First-principles data

With G0W0 with spin-orbit coupling, we obtain for monoclinic In3AsS3 in Cm, monoclinic a calculated electronic band gap of 1.50 eV.
Calculations on orthorhombic Pa2Pb2O7 in Cmmm, orthorhombic with HSE06 yield a calculated electronic band gap of 3.20 eV.